CsLiI2 (cesium lithium iodide) (space group P4/nmm, No. 129), +1.5% uniaxial strain parallel to [001]; r2SCAN (remark: without LO-TO splitting); highest optical phonon frequency at Γ 312 cm^-1
BaRh3Ge2 (barium rhodium germanide) (space group P6/mmm, No. 191); r2SCAN+SOC; calculated Eg 0.00 eV
Na2WOCl5 (space group I4mm, No. 107); PBEsol; calculated Eg 0.00 eV
InAl3P3As (space group Pmm2), +0.75% biaxial strain in the (001) plane; r2SCAN; a-axis lattice constant 4.010 Å; unit cell dimension b 4.010 Å; unit-cell edge length c 11.18 Å; ρ 3.357 g/cm3; mean nearest-neighbour distance 2.419 Å; smallest first-neighbour distance of indium 2.536 Å
AlB2N3 (space group Cm, No. 8), uniaxial ε_[100] = -3%, ε⊥ = 0; vdW-DF-cx; calculated Eg 2.50 eV
W-Al compound WAl (space group P4/nmm, No. 129); PET-MAD-S 1.6 (machine-learned potential) (remark: without LO-TO splitting); highest optical phonon frequency at Γ 353 cm^-1
CuSiS3 (space group C2/m, No. 12); rVV10; cell volume per atom 20.5 Å^3/atom
RbRhSe2 (space group R3m); PBEsol; formation energy per atom -0.71 eV atom⁻¹
W2InGaO8 (tungsten indium gallium oxide) (space group Imm2, No. 44), at a pressure of 4.5 GPa; HSE06; calculated Eg 0.00 eV
TaNi (space group P4/nmm); r2SCAN+SOC; density of electronic states g(E) within roughly 0.2 eV on either side of the Fermi level 0.516 states/eV per atom; Fermi velocity averaged over the Fermi surface 4.592 10⁵ m/s
Ti2AlRh (space group P4/mmm); PBEsol; second-order elastic constant C13 151.4 GPa; second-order elastic constant C33 203.6 GPa; second-order elastic constant C44 84.31 GPa; νH 0.401
Cr-Au compound CrAu3 (space group Pm-3m, No. 221); HSE06 (remark: not the ground state); magnetization M 0.00 Bohr magnetons per atom
Sr-Ni-In-Sn compound Sr2Ni2In5Sn (space group C2, No. 5); HSE06; calculated Eg 0.00 eV
Ni-Ru compound Ni2Ru3 (space group R-3m, No. 166); MACE-MPA-0 (machine-learned potential); second-order elastic constant C44 105.8 GPa; νH 0.286; longitudinal wave velocity of the polycrystalline aggregate 6.178 km s⁻¹; shear sound speed (polycrystalline) 3.385 km s⁻¹; Debye temperature from elastic constants 479.2 K
Sc-Pd-Hg-Au compound Sc2Pd2HgAu (space group Amm2, No. 38); PBEsol; bulk modulus B0 130 GPa
In4As3Sb (space group R3m), -1.5% biaxial strain in the (0001) plane; PBEsol; lowest optical phonon frequency at Γ (imaginary shown as negative) 28.48 cm^-1
MgLuAlO4 (space group Imma); r2SCAN; static k value 12.1
BaSrTiS4 (barium strontium titanium sulfide) (space group P2_1/m, No. 11); PBEsol; bulk modulus B0 35 GPa
MgCdSSe (space group P3m1, No. 156), (0001) in-plane biaxial strain of -0.5%; PBEsol (remark: without LO-TO splitting); highest optical phonon frequency at Γ 315 cm^-1
PbZnSeTe (space group Cc); AK13; reciprocal of the direction-averaged inverse hole effective mass 0.489 m_0
Hg2SnSiP4 (space group I-4); PBEsol; cell volume per atom 22.9 Å^3/atom
R-Nb2O5; rVV10; maximum phonon frequency at Γ (simulation cell) 853.4 cm^-1
PdAu2Zn2 (space group R-3m), at 6 GPa; SevenNet-0 (machine-learned potential); cell volume per atom 15.2 Å^3/atom
V2Ni2PtPd (space group Pmm2), -1% biaxial strain in the (100) plane; WC; cell volume per atom 12.5 Å^3/atom